crystal & symmetry & functional & remark & configurational energy (R3 ordering taken as zero) [meV atom⁻¹] \\
\hline
ordered Ga0.5Al1.5O3 & R32 & PW91 & doubtful: it includes the strain energy of another functional's geometry & 8.767 \\